Simulation summary

compound	symmetry	case	theory	remark	result
baddeleyite-type hafnium dioxide	-	Ta(Hf)-Y(Hf) associate, charge -1, spin 1/2, about C1 symmetry, nucleus: Y with 7 O at 2.17 to 2.36 Å, part of the defect, 3.31 Å from the atom with the most spin	r2SCAN on HSE06 geometries	hardly checked against measurements for such a metal; the isotropic part lacks core polarization	isotropic part of the ⁸⁹Y hyperfine tensor -0.81 MHz; A_dip(⁸⁹Y) (A∥ = A_iso + 2A_dip) -0.14 MHz
α-In2Se3-type monolayer In2Se2Te (Se-In-Se-In-Te, bottom to top)	-	coherent P reversal, clamped lattice, initial state: fourfold metal bottom, sixfold top, s = path length in all-atom coordinates, polar form = fourfold metal below	r2SCAN+rVV10	not checked against measurements; rough, as the gap is nearly or fully closed	ΔE(s = 2.72 Å) 68.4 meV per 5-atom cell; ΔE(s = 3.12 Å) 66.6 meV per 5-atom cell; ΔE(s = 3.52 Å) 60.2 meV per 5-atom cell; ΔE(s = 3.91 Å) 45.4 meV per 5-atom cell; ΔE(s = 4.29 Å) 24.7 meV per 5-atom cell; ΔE(s = 4.68 Å) 6.1 meV per 5-atom cell
the reaction cyclo[C(CH2CH3)(SiI2)CHCHCHCH]* → cyclo[C(CH2CH3)(SiI)CHCHCHCH]* + I* on Co/Si-terminated CoSi2(110)	-	-	r2SCAN+rVV10//rev-vdW-DF2	not checked against measurements	energy change of the surface reaction, each species adsorbed on its own -0.25 eV
acid hydrolysis of the Si–Br bond in Si(SiH3)3–Br (a cluster model of halogen-etched silicon) by H3O⁺ in aqueous solution	-	4 additional explicit H₂O, etchant at 1 mol L⁻¹, associative reaction path	PBE0-D3(BJ)/SMD//B3LYP-D4	this method missed its lab check; rough, as its top isn't a saddle; probably too high, as the hydronium must stay beside the bond	Gibbs free energy of activation ΔG‡ at 25 °C for the greatest climb from the reactants or any previously reached minimum 51.2 kJ mol⁻¹; log₁₀(k_TST/s⁻¹) per bond (25 °C, [etchant] = 1 M) 3.8
initially bare Rh(111), after adsorbing 16.1 O per nm²	-	reaction H2O(g) → O(surface) + H2(g), 0.75 nm² cell	RPBE//r2SCAN+rVV10	r2SCAN+rVV10 missed its lab check; r2SCAN+rVV10's magnetism here may be an artefact	mean reaction energy between zero coverage and this coverage 1.59 eV
AlN (aluminum nitride)	-	Mg(Al)-Y(Al) associate, charge -1, atom: N with 2 Al at 1.81 Å, 1 Mg at 2.03 Å and 1 Y at 2.12 Å, 2.0 Å from the defect	PBEsol ΔSCF on r2SCAN geometries	such values missed their lab check	binding-energy shift of the N 1s photoemission peak from its position in the defect-free material -1.59 eV
reaction of H2O2 with InF2(H2O)–OIn(OH)2(H2O) (model compound for In2O3) in water that cleaves the In–O linkage but not the reagent's O–O bond	-	3 additional explicit waters, etchant concentration 1 mol/L, via initial coordination of the entering group to the metal	r2SCAN-D4/SMD//B3LYP-D4	this method missed its lab check; a structure keeps a stray imaginary mode; the metal has fewer neighbors than in many solids, so may react far more easily than its film; the metal may hold too few waters; ωB97M-V's barriers on metals are below measured ones; forms with a further bridge, which can be much lower, were left out	Gibbs free energy of activation ΔG‡ at 25 °C for the greatest climb from the reactants or any previously reached minimum 42.4 kJ mol⁻¹; log₁₀(k_TST/s⁻¹) per bond (25 °C, [etchant] = 1 M) 5.4
reaction Ru(CH3)Cp(CO)2* → Ru(cyclo[CCHCHCHCH])(CH3)(CO)2* + H* on Ru(0001) precovered with 1.9 (Cp) per nm²	-	surface cell area 1.59 nm²	harmonic transition-state theory on rev-vdW-DF2	this method missed its lab check on clean surfaces' barriers; may be too fast, as any rise to the separated fragments isn't counted	log10 kf(200 °C) in s⁻¹ 10.9; log10 kf(300 °C) in s⁻¹ 11.2; log10 kf(400 °C) in s⁻¹ 11.5; log10 of the reactive sticking coefficient at 300 °C, neglecting site blocking by the layer 0.0
adsorbed HCHO on Ir(100)	-	-	detailed balance with unit sticking on r2SCAN+rVV10//rev-vdW-DF2	the same calculation in rev-vdW-DF2 missed its lab check on binding energies	log10 k_des (s⁻¹) at 200 °C -1.9; log10 k_des (s⁻¹) at 300 °C 1.5; log10 k_des (s⁻¹) at 400 °C 3.8
amorphous In-Ga oxide (In:Ga = 1:2)	-	O atom (bonded to 2 In and 1 Ga; 3.84 Å from the defect) at an O vacancy (charge 0; the missing O was bonded to 2 Ga; nearest metals Ga at 1.6 Å, Ga at 1.7 Å, Ga at 2.6 Å, In at 3.3 Å and In at 3.5 Å)	r2SCAN	such values missed their lab check; a learned potential made the glass	¹⁷O QCC (C_Q) 5.31 MHz; η (EFG) 0.03
α-aluminium oxide	R-3c	Co(Al), charge -1, spin 3/2, about C3 symmetry, nucleus: Al with 6 O at 1.86 to 1.98 Å, 3.44 Å from the atom with the most spin, mean of 3 alike	r2SCAN on HSE06 geometries	the isotropic part lacks core polarization	isotropic hyperfine parameter a for ²⁷Al 0.83 MHz; b(²⁷Al) = (A∥ − A_iso)/2 0.53 MHz
α-cristobalite SiO2(101) surface with 4.9 NH2/nm²	-	reaction N-H* + WF6 → N-WF5* + HF (first ligand exchange), 1.63 nm² supercell	HSE06-D3(BJ)//r2SCAN+rVV10	not checked against measurements; the surface is metastable, as it has a lower form	reactant Ead (negative for exothermic adsorption) -0.88 eV; net energy change from isolated reactants to isolated products 0.07 eV; reaction energy from separated reactants to separated products at the most favorable site found -0.05 eV; energy of the adsorbed products relative to the separated reactants, prior to desorption -0.63 eV; gaseous product desorption energy 0.70 eV
sphalerite-type Al0.75Sc0.25N with Zn and Zr occupying 4.17% and 4.17% of the cation sublattice, respectively	-	unstressed, disorder represented by a single Al32Sc12Zr2Zn2N48 quasirandom cell	r2SCAN+rVV10	not checked against measurements	lattice constant a 4.524 Å
amorphous Si2N2O with 1.7 NH2, 3.4 OH and 3.4 NH per nm²	-	recoil ejection of Si(OH) from the surface, kick along the outward normal to the group Si(OH) as a whole, which has 1 Si-O and 2 Si-N bonds to the surface and whose Si lies 2.26 Å below the highest atom, 1.18 nm² cell at 0 K, one trajectory after a recoil of 21.47 eV, the departing fragment being the kicked atoms with any ligands that hung on them, less any that have broken away	r2SCAN molecular dynamics	a learned potential made the glass	maximum restoring force on the departing fragment 9.71 eV/Å; rise of the departing fragment at the greatest force 0.94 Å
amorphous HfO2/monolayer MoS2 stack	-	O atom (bonded to 1 H at 0.99 Å and 3 Hf at 2.27 to 2.29 Å; bonded to the added H; 5.0 Å into the amorphous HfO2 from the interface) at interstitial H (charge +1; 5.4 Å into the amorphous HfO2 from the interface) in a stack	HSE06 ΔSCF on HSE06+D3(BJ) geometries	atoms' shifts narrowly missed their lab check; one small model of the interface	O 1s core-level shift relative to the same atom in the defect-free structure 2.16 eV
a-In-Zn-O (cation ratio In:Zn = 1:1)	-	O atom (bonded to 2 In and 1 Zn; to 3 In and 1 Zn without the defect; 3.64 Å from the defect) at interstitial H (charge -1; as H on metal; nearest metals Zn at 1.6 Å, In at 2.0 Å, Zn at 2.4 Å, Zn at 2.7 Å and Zn at 3.1 Å)	HSE06 on r2SCAN geometries	such values missed their lab check; a learned potential made the glass; usually not the lowest form at this charge; includes a lasting rearrangement of the glass	¹⁷O QCC (C_Q) -2.91 MHz
4H-silicon carbide	-	defect pair of a substitutional vanadium impurity at the Si site and a missing C atom, 4H polytype, charge 0, spin 1/2, on the hexagonal site of C and the hexagonal site of Si, about Cs symmetry, nucleus: V with 3 C at 2.05 Å, part of the defect and with the most spin	DD-PBE0 on HSE06 geometries	-	atomic spin population (Voronoi partitioning) 1.132 electrons
h-BN	P63/mmc	C on B's site next to N on B's site, at the measured lattice, charge -1, atom: C with 3 N at 1.28 to 1.42 Å, part of the defect	r2SCAN	-	ground-state Bader charge of C 1.58 e
gaseous GeEtCl3	-	name: trichloro(ethyl)germane	binary-encounter-Bethe (BEB) theory on G0W0 levels//ωB97X-D3(BJ)	not checked against measurements	Maxwellian EII rate coefficient at kT_e = 2 eV 2.9e-16 m³/s; Maxwellian EII rate coefficient at kT_e = 3 eV 3e-15 m³/s; Maxwellian EII rate coefficient at kT_e = 5 eV 2.3e-14 m³/s; Maxwellian EII rate coefficient at kT_e = 10 eV 1.3e-13 m³/s
the reaction AlH(CH3)* → Al(CH3)* + H* on Al-terminated D023-ZrAl3(110)	-	-	r2SCAN+rVV10//rev-vdW-DF2	this method puts whole depositions too far uphill	energy change of the surface reaction, each species adsorbed on its own 0.00 eV
a-In-Ga-O (cation ratio In:Ga = 3:1)	-	O atom (bonded to 3 In and 1 Ga; 2.36 Å from the defect) at interstitial H (charge -1; as H on metal; nearest metals In at 1.8 Å, In at 1.9 Å, Ga at 2.8 Å, In at 3.1 Å and In at 3.4 Å)	r2SCAN	not checked against measurements; a learned potential made the glass; usually not the lowest form at this charge; without the cell's charged background, about 0.2 eV higher per unit of positive charge; with the core hole its sign may differ	initial-state O 1s binding energy relative to the average for oxygen in the defect-free film 0.34 eV; initial-state O 1s core-level shift (CLS) from the same atom's binding energy in the pristine structure -0.23 eV
reaction iPr-dad* → CH3CH(CH3)NCHCH* + CH3CH(CH3)N* on Al-terminated NiAl(100)	-	iPr-dad: 1,4-diisopropyl-1,4-diazabutadiene	r2SCAN+rVV10//rev-vdW-DF2	the same calculation in rev-vdW-DF2 missed its lab check	intrinsic activation energy of the surface step, from the adsorbed reactant 0.64 eV; transition-state energy referenced to the vapor-phase reactant -3.83 eV
GaN (gallium(III) nitride)	-	Re(Ga), charge +4, atom: N with 1 Re at 1.83 Å and 3 Ga at 2.14 Å, 1.8 Å from the defect	r2SCAN	-	ground-state Bader charge of N -1.33 e; N Bader charge variation ΔQ with respect to the perfect lattice 0.28 e
aqueous cleavage of the Si-O bond of Si(C(CH3)3)(CH3)2-OSiH3 (a cluster model of a silylated oxide or low-k film) by HF2⁻	-	microsolvated by 3 additional H2O, c(etchant) = 1 mol/L, direct path without an adduct	PBE0-D3(BJ)/SMD//B3LYP-D4	this method missed its lab check; the change with temperature is unreliable	log₁₀(k_TST/s⁻¹) per bond (80 °C, [etchant] = 1 M) -4.9
amorphous oxide with a metal composition of In:Ga:Zn = 2:3:1	-	Ga atom (bonded to 5 O; to 4 O without the defect; 3.67 Å from the defect) at interstitial H (charge -1; as H on metal; nearest metals Zn at 1.6 Å, Ga at 1.7 Å, Ga at 3.2 Å, Ga at 3.5 Å and Zn at 3.6 Å)	r2SCAN	not checked against measurements; a learned potential made the glass; usually not the lowest form at this charge; without the cell's charged background, about 0.2 eV higher per unit of positive charge; with the core hole its sign may differ	initial-state Ga 1s binding energy relative to the average for gallium in the defect-free film -0.24 eV; initial-state Ga 1s core-level shift (CLS) from the same atom's binding energy in the pristine structure -0.33 eV
nitrided SiO2/4H-SiC (polar faces)	-	Si atom (bonded to 1 H at 1.46 Å, 2 O at 1.62 to 1.65 Å and 1 N at 1.72 Å; bonded to the added H; 1.8 Å into the amorphous SiO2 from the interface at the Si face (0001) of 4H-SiC) at an O vacancy with added 2 H (charge 0; 1.3 Å into the amorphous SiO2 from the interface at the Si face (0001) of 4H-SiC) in a stack	HSE06	one small model of the interface	IAO atomic charge of silicon in the electronic ground state 1.46 e
cubic AlSb (aluminum antimonide)	F-43m	tensile loading in the [111] direction, uniaxial stress state	RPBE	-	true axial stress σt under 1% tensile strain 0.85 GPa; true axial stress σt under 2.5% tensile strain 2.09 GPa; true axial stress σt under 5% tensile strain 4.03 GPa; true axial stress σt under 7.5% tensile strain 5.73 GPa; true axial stress σt under 10% tensile strain 7.14 GPa; true axial stress σt under 12.5% tensile strain 8.17 GPa
Si (silicon)	-	Ga(Si)-S(Si) associate, charge 0, spin 1/2, about C3v symmetry, nucleus: Si with 4 Si at 2.35 to 2.36 Å, 3.86 Å from the atom with the most spin, mean of 3 alike	r2SCAN on HSE06 geometries	probably depends on the cell's size; the isotropic part lacks core polarization	Fermi-contact hyperfine coupling a for silicon-29 -11.2 MHz; axial component b of the ²⁹Si hyperfine tensor (A∥ = a + 2b) -0.72 MHz
oxygen vacancy near the Al2O3/Al0.25Ga0.75N(0001) interface	-	0.8 Å inside the amorphous Al2O3 from interface 1, where it meets the Ga face (0001) of Al0.25Ga0.75N, site with bonds to 2 Al and 1 Ga	HSE06	one site in one model; a lower structure may be missing; this method missed its lab check	(+2/0) charge transition level above the VBM of Al0.25Ga0.75N 2.16 eV; (+2/0) charge transition level below the CBM of Al0.25Ga0.75N 1.55 eV; trap energy ET − EV for the +2/0 transition, with respect to the a-Al2O3 valence band 2.46 eV; depth of the (+2/0) defect level below the conduction band edge of amorphous Al2O3 2.98 eV
planar-constrained hexagonal h-GaN with 12.5% of the cations replaced by Be and 12.5% by Ti	-	unstressed, disorder represented by a single Ga36Be6Ti6N48 quasirandom cell	HSE06 on r2SCAN+rVV10 geometries	not checked against measurements	valence-band maximum relative to that of the wurtzite phase, aligned at the anions 0.70 eV; E_CBM − E_CBM(wurtzite), aligned at the anions 0.41 eV
hydroxylated anatase TiO2(001), with 4.7 terminal OH per nm²	-	intact adsorbed Hf(OMe)4, coverage 0.78 per nm²	r2SCAN on r2SCAN+rVV10 geometries	the real surface's full reconstruction is left out	ΔE_vac (adsorbate-covered minus adsorbate-free surface) -1.06 eV
supported Pd_4 cluster on θ-TaN(0001) terminated by a complete NH layer at the next N positions	-	lowest-energy 3D or upright configuration	PBEsol	an idealized termination	d_min(Pd-Pd) in the cluster 2.54 Å; min. distance to a surface hydrogen atom 2.11 Å; overall charge state of the cluster from Bader charge analysis -0.01 e; total Hirshfeld spin moment of the cluster 0.6 μB; adhesion energy from a single-point free-cluster reference at the supported geometry (positive if bound) 1.74 eV